compound  space group  case  functional  remark  result
the reaction SiH2Cl2* → SiHCl2* + H* on Si-terminated PtSi(011) (axes b < a < c)  -  -  harmonic transition-state theory on rev-vdW-DF2  this method missed its lab check on barriers  lg(k_fwd/s⁻¹) at 200 °C 9.2; lg(k_fwd/s⁻¹) at 300 °C 9.7; lg(k_fwd/s⁻¹) at 400 °C 10.1; 300 °C reverse rate constant per site at unit coverages, log10(k/s⁻¹) -1.1; log10 of the reactive sticking coefficient at 300 °C -3.1
monoclinic hafnium oxide  -  C_O, threefold O site, charge -2, no free-carrier scattering, 1e20 defects/cm³, averaged over directions  HSE06 (partly with r2SCAN force constants) + T-matrix and Boltzmann transport  the same calculation in r2SCAN missed its lab check on dopants that give free carriers; the defect's scattering is probably a little low; the host's anharmonic force constants fit less well than usual  κ_lat(200 K) 16.3 W/(m·K); κ_lat(400 K) 8.36 W/(m·K); κ_lat(600 K) 5.84 W/(m·K)
3-layer MoSe2 slab with the stacking sequence AbA BcB AbA  -  sites lettered from the bottom, anions in capitals  DFT-LDA  not checked against measurements; the LDA lacks long-range dispersion  Eb per interface 12.98 meV/Å²
pair of neutral Ge and Tl atoms in vacuum  -  lowest electronic state found, head-on collision, by centre-of-mass energy  scalar-relativistic r2SCAN  not checked against measurements  r_min at 300 eV 0.932 Å; r_min at 1000 eV 0.687 Å; r_min at 3000 eV 0.506 Å
splitting of the Si–N linkage of Si(OSiH3)2(NH2)-NHSiH3 (a molecular model of silicon oxynitride) by a molecule of HF in aqueous media  -  3 further explicit waters, etchant at 1 mol/L, associative path  r2SCAN-D4/SMD//B3LYP-D4  this method missed its lab check  ΔGRC relative to isolated reactants (T = 25 °C) 10.6 kJ mol⁻¹; ΔG of TS1 for Si-F bond formation at 25 °C with respect to the separate reactants 19.0 kJ mol⁻¹; ΔG for forming the first intermediate, an adduct, from the separate reactants at 25 °C -30.8 kJ mol⁻¹; G_rel(TS2) at 25 °C (Si–O bond making, isolated reactants = 0) 11.3 kJ mol⁻¹; free energy of intermediate 2 (an adduct) with respect to the isolated reactants at 25 °C 2.0 kJ mol⁻¹; Gibbs free energy of TS3 (2 H transfers) relative to the separated reactants at 25 °C 8.5 kJ mol⁻¹
Si (Fd-3m) doped with 1.56 at.% substitutional Sn (7.7×10²⁰ cm⁻³)  -  periodic array of neutral dopants, at the undoped r2SCAN lattice, no spin-orbit coupling  TASK on r2SCAN geometries  the same calculation in HSE06 missed its lab check  calculated bandgap shift upon doping, measured between the host-like band edges -0.042 eV
gaseous W(OSiH2OSiH2OH)F5  -  -  ωB97X-D3(BJ)  -  permanent dipole moment 2.70 D
orthorhombic NiSi (nickel monosilicide)  Pnma  unsupported (100) film with a thickness of 1.79 nm, made, 28 atomic layers, both faces Si-terminated and cut 0.87 Å above the next Ni layer, 300 K, current along [010], by projection on atomic spheres  r2SCAN meta-GGA  -  relative contribution of atomic layer 1 from the top (silicon) to the ballistic conductance 2.4 %; relative contribution of atomic layer 2 from the top (nickel) to the ballistic conductance 8.7 %; relative contribution of atomic layer 3 from the top (nickel) to the ballistic conductance 7.3 %; relative contribution of atomic layer 4 from the top (silicon) to the ballistic conductance 1.3 %; relative contribution of atomic layer 5 from the top (silicon) to the ballistic conductance 1.6 %; relative contribution of atomic layer 6 from the top (nickel) to the ballistic conductance 4.9 %
amorphous indium-zinc oxide (5:1 In:Zn)  -  O atom (bonded to 2 In and 2 Zn; 2.98 Å from the defect) at an O vacancy holding one H (charge +1; as H on metal; the missing O was bonded to 4 In; nearest metals In at 2.0 Å, In at 2.2 Å, In at 2.8 Å, In at 3.0 Å and In at 3.6 Å)  r2SCAN meta-GGA  such values missed their lab check; a learned potential made the glass  NQCC C_Q for ¹⁷O 2.17 MHz; quadrupolar asymmetry 0.19
gas-phase ligand exchange TiCpCl3 + Al(CH3)3 → Ti(CH3)CpCl2 + Al(CH3)2Cl  -  -  ωB97X-D3(BJ)  -  ΔS of reaction at 1 bar and 298 K -11.5 J/(mol K); zero-point vibrational energy contribution to the heat of reaction 2.0 kJ mol⁻¹
splitting of Al(CH3)3I* into Al(CH3)2I* and CH3* on the Al3Ti(110) surface with aluminum as the outermost layer  -  -  optB88-vdW//rev-vdW-DF2  this method puts whole depositions too far uphill; an adsorbate has partly split  reaction energy with each species adsorbed separately -0.28 eV
polar Pca2₁ phase of ZrO2 with 3.12 cat.% Sr and compensating vacancies on 1.56% of O sites  -  (111) film at -2% biaxial strain, one quasi-random Zr31SrO63 cell  DFT-LDA  not checked against measurements  direction-averaged clamped-strain static permittivity 24.1; out-of-plane static dielectric constant at fixed strain 25.4; ε∞ (mean) 5.44; static dielectric constant along the long a axis at fixed strain 20.4; constant-strain static dielectric constant, b-axis component 24.6; static dielectric constant parallel to the polarization axis c at constant strain 27.4
wurtzite AlN with Li on 8.33% of the cation sites and Si on 16.7% of the cation sites  -  stress-free, one quasi-random Al36Si8Li4N48 cell  DFT-LDA  -  c-axis longitudinal speed of sound under open-circuit conditions 10.82 km s⁻¹
conversion of Ta(NH2)Br* to Ta(HBr)(NH)* on N-terminated ε-TaN(10-11)  -  -  r2SCAN+rVV10//rev-vdW-DF2  the same calculation in rev-vdW-DF2 missed its lab check; only an estimate, as no saddle converged  barrier height from the adsorbed reactant to the transition state 2.85 eV
α-gallium oxide  R-3c  As_Ga, charge +2, no free-carrier scattering, 1e20 defects/cm³  r2SCAN + T-matrix and Boltzmann transport  this method missed its lab check on dopants that give free carriers; the defect's scattering is probably a little low  average phonon-defect scattering rate at 1.5 THz 0.53 ns⁻¹; average phonon-defect scattering rate at 2 THz 2.2 ns⁻¹; average phonon-defect scattering rate at 3 THz 22 ns⁻¹; average phonon-defect scattering rate at 4 THz 62 ns⁻¹; average phonon-defect scattering rate at 6 THz 48 ns⁻¹; average phonon-defect scattering rate at 8 THz 84 ns⁻¹
GaEt3 adsorbed on bare Cu(111)  -  coverage 1.14 per nm², intact  r2SCAN+rVV10  this method missed its lab check  electronic adsorption energy ΔE_ads, exothermic negative -1.29 eV
reaction H2* + I* → HI* + H* on Al-terminated θ-CuAl2(001)  -  -  optB88-vdW//rev-vdW-DF2  not checked against measurements  reaction energy with each species adsorbed separately 1.31 eV
a stack of α-In2Se3-type Ga2Se3 (fourfold side down), α-In2Se3-type Ga2Se3 (fourfold side up) and α-In2Se3-type Ga2Se3 (fourfold side down) (bottom to top) in AbBcA BcAaB AbBcA stacking  -  sites lettered from the bottom, anions in capitals  DFT-LDA  not checked against measurements  unit-cell parameter frozen at the single-layer value 3.736 Å; electrostatic potential of the top vacuum region relative to the bottom one -1210.0 mV; out-of-plane dipole moment per unit area P_2D (positive upward) -10.714 pC/m
a-In–Ga–Zn–O with cation ratio In:Ga:Zn = 1:3:6  -  O atom (bonded to 1 In and 3 Zn; 3.64 Å from the defect) at an O vacancy (charge +2; the missing O was bonded to 1 Ga and 3 Zn; nearest metals Zn at 2.1 Å, Ga at 2.3 Å, Zn at 2.5 Å, Zn at 2.6 Å and Zn at 3.1 Å)  LAK on r2SCAN geometries  such values missed their lab check; a learned potential made the glass; includes a lasting rearrangement of the glass  NQCC C_Q for ¹⁷O -2.34 MHz
one Na atom on free-standing monolayer h-BN with a six-atom hole (one ring)  -  where it lands, in a periodic sheet of 66 atoms  r2SCAN+rVV10  -  highest occupied level relative to vacuum on the atom side -4.19 eV; E_LUMO − E_vac (atom side) -2.77 eV
the reaction acac* + CH3OH* → Hacac* + CH3O* on Mo(111)  -  Hacac: acetylacetone (enol), acac: acetylacetonate  harmonic transition-state theory on optB88-vdW//rev-vdW-DF2  the same calculation in rev-vdW-DF2 missed its lab check on barriers; the saddle has no imaginary mode on a rigid slab  log10 of the forward rate constant in s⁻¹ at 200 °C, per site at unit coverages 12.2; log10 of the forward rate constant in s⁻¹ at 300 °C, per site at unit coverages 12.2; log10 of the forward rate constant in s⁻¹ at 400 °C, per site at unit coverages 12.2; 300 °C reverse rate constant per site at unit coverages, log10(k/s⁻¹) 12.1
reaction Ge(OH)3-OGe(OH)3 + HO2⁻ (aq, Ge-O cleavage, anion O-O bond kept, GeO2 cluster model)  -  3 further explicit waters, etchant at 1 mol/L, associative path  PBE0-D3(BJ)/SMD//B3LYP-D4  this method missed its lab check; the change with temperature is unreliable  common logarithm of the transition-state theory (TST) rate per bond per second in 1 molar etchant at 80 °C 7.2
reaction Ru(C2H5)Cp(CO)2* → RuCp(CO)2* + C2H5* on Ru(10-15)  -  -  optB88-vdW//rev-vdW-DF2  the same calculation in rev-vdW-DF2 missed its lab check  barrier height from the adsorbed reactant to the transition state 1.02 eV; ETS − E(gas-phase reactant) -2.31 eV
dissociation of AlO2 into AlO and O in the gas phase  -  -  CCSD(T)//ωB97X-D3(BJ)  not checked against measurements  bond dissociation energy D_0 3.80 eV
NH3-mediated Si–N bond cleavage in the Si(NH2)3-NHSiH3 cluster model of SiN_x in water  -  3 further explicit waters, etchant at 1 mol/L, associative path  LC-ωPBE-D3(BJ)/SMD//B3LYP-D4  this method missed its lab check  ΔGRC relative to isolated reactants (T = 25 °C) 21.0 kJ mol⁻¹; ΔG of TS1 for Si-N bond formation at 25 °C with respect to the separate reactants 54.4 kJ mol⁻¹; ΔG for forming the first intermediate, an adduct, from the separate reactants at 25 °C 50.3 kJ mol⁻¹; free energy of intermediate 2 (an adduct) with respect to the isolated reactants at 25 °C 87.7 kJ mol⁻¹; Gibbs energy ΔG at 25 °C of transition state 3 (silicon–nitrogen bond cleavage accompanied by hydrogen transfer) referenced to infinitely separated reactants 102.3 kJ mol⁻¹; Gibbs free energy of the product complex relative to the separated reactants at 25 °C 16.3 kJ mol⁻¹
H interstitial in amorphous In-Zn-O (In:Zn = 1:2)  -  156-atom sample no. 1  DD-PBE0  a learned potential made the glass; not checked against measurements  Ec − E(+1/-1) between the ground-state sites of the two charge states (q = -1: hydride only) -0.74 eV; thermodynamic (+1/-1) level measured downwards from the conduction band minimum, with the site optimized separately for each charge state -0.58 eV
the reaction Rh(acac)(CO)2* → Rh(acac)(CO)* + CO* on Rh(111) precovered with 23.5 B per nm²  -  1.57 nm² cell, acac: acetylacetonate  optB88-vdW//rev-vdW-DF2  the same calculation in rev-vdW-DF2 missed its lab check on clean surfaces' barriers; the surface itself rearranges; the layer has a lower arrangement that the search missed; the search may have missed a lower arrangement of the layer; only an estimate, as no saddle converged  barrier height from the adsorbed reactant to the transition state 0.87 eV
gas-phase reaction MoEtCl5 → MoCl5 + Et  -  -  CCSD(T)//PBE0-D3(BJ)  -  BDE_298 67.9 kJ mol⁻¹
pair of neutral Co and Xe atoms in vacuum  -  lowest electronic state found, positive if the Xe end is positive  scalar-relativistic r2SCAN  -  dipole moment at a separation of 1.3 Å -0.87 D; dipole moment at a separation of 1.4 Å -1.40 D; dipole moment at a separation of 1.5 Å -1.40 D; dipole moment at a separation of 1.6 Å -1.24 D; dipole moment at a separation of 1.8 Å -0.53 D; dipole moment at a separation of 2 Å 1.13 D
a-Al2O3 with 7.2 F/nm²  -  reaction F* + aniline → NHPh* + HF, 1.11 nm² cell  r2SCAN+rVV10  one patch of a glass that a learned potential made; the slab has a lower form  d(N–Al) of the new bond in the product 1.81 Å
the reaction OBO* → BO* + O* on Ir(211)  -  -  RPBE//rev-vdW-DF2  not checked against measurements  reaction energy with each species adsorbed separately 0.46 eV
gaseous SiMe2  -  name: dimethylsilicon  PBE0-D3(BJ)//ωB97X-D3(BJ)  not checked against measurements  VIE 8.04 eV; adiabatic IP 7.56 eV; vertical electron affinity (VEA) 0.42 eV; vertical electron detachment energy of the anion 0.61 eV